NaCl-type BaTe
functional: HSE06
calculated lowest direct bandgap: 2.761 eV

Hg2 Mg1 S1 Te2 [Cm]
functional: HSE06
calculated lowest direct bandgap: 0.857 eV
hole eff. mass (directional harmonic avg.): 0.196 m_0

Al1 B7 N8 [P3m1], +1% biaxial strain in (0001), no Poisson relaxation
functional: HSE06
calculated lowest direct bandgap: 6.401 eV

Ba3In2As3P [C2], at 4 GPa
functional: PBEsol+D3(BJ)
calculated lowest direct bandgap: 0.804 eV